Computed values

PdSe3Sr4 (R-3m, rhombohedral) by r2SCAN → modulus of rigidity 26 GPa, Young's modulus 66 GPa
BiAl(BO3)2 (R-3) by HSE06 (remark: with spin-orbit coupling) → energy above the convex hull of competing phases 32 meV per atom
CoSTe (Pca21, orthorhombic), (012) slab, slab: large by RPBE → COOH adsorption energy (RPBE) -0.03 eV, HCOO adsorption energy (RPBE) -0.07 eV, ΔE_COOH* − ΔE_HCOO* calculated with RPBE 0.04 eV
Al2HgLi2S5 (Cm, monoclinic), substitutional P on the S site by the study of a defect (r2SCAN, against HSE06's band edges, with one trapped carrier's self-interaction removed) → defect formation energy at mid-gap under the most favorable growth conditions 1.11 eV
Ag2Y5 (C2/c, monoclinic) by r2SCAN → atomic volume 28.8 Å³/atom
BaCu3O12Si4 (C2/m, monoclinic) by r2SCAN+U → atomic volume 11.8 Å³/atom
As2KNi4 (R-3m, rhombohedral), (0001) slab, slab: large by r2SCAN → H adsorption energy (r2SCAN) -0.08 eV, adsorption energy of CO calculated with the r²SCAN functional -0.50 eV, E_ads(H) − E_ads(CO) (r²SCAN) 0.42 eV
NaCl-type CeN by r2SCAN (remark: the magnetic order is undecided) → net magnetic moment μ 0.34 μB per atom